Computed values

| formula | system | functional | remark | pre-exponential factor at 300 °C [s⁻¹] |
|---|---|---|---|---|
| out-diffusion of F toward the Si/Ti-terminated C54 TiSi₂(131) surface | axes chosen so that a < b < c, 1.4 fluorine atoms per square nanometre, from its most stable site down to 2.15 Å below to its most stable site on the surface | rev-vdW-DF2 | not checked against measurements; a host atom moved far off its site; metastable, as a structure with a displaced host atom lies lower; the saddle leads to a state with a displaced host atom | 7.1e+12 |